F-covered TiN(111) with all sites of the next N plane occupied by F, reaction F* + Hf(NEtMe)4 → NEtMe* + HfF(NEtMe)3 (Hf(NEtMe)4 = tetrakis(ethylmethylamido)hafnium), lateral cell area: 0.93 nm² / r2SCAN+rVV10 (remark: a structure isn't fully relaxed; crowded by its periodic images) / transition-state Bader charge of the reacting F atom -0.78 e / transition-state Bader charge of the reacting Hf atom 2.46 e / transition-state Bader charge of the reacting N atom -1.15 e
amorphous Al2O3 with 7.2 F per nm², reaction Ru(tmm)(CO)3 → Ru(tmm)(CO)2* + CO (Ru(tmm)(CO)3 = tricarbonyl(trimethylenemethane)ruthenium) at a full inhibitor layer of aniline (bound by aniline → aniline*; 0.9 per nm²), 1.11 nm² cell / r2SCAN+rVV10 (remark: an unconfirmed saddle; one patch of a glass that a learned potential made; the slab has a lower form) / transition-state Bader charge of the reacting F atom -0.90 e / transition-state Bader charge of the reacting Ru atom 0.88 e / transition-state Bader charge of the reacting C atom 1.15 e